Calculated properties

HSE06 run on w-aluminum nitride, B_Al-Zr_Al associate, charge -1, spin 1, about Cs symmetry, nucleus: Al with 4 N at 1.83 to 1.92 Å, 3.45 Å from the atom with the most spin, mean of 2 alike (remark: sensitive to the k-mesh; the isotropic part lacks core polarization) finished: a_iso(²⁷Al) = 10.7 MHz, b(²⁷Al) = (A∥ − A_iso)/2 = 0.62 MHz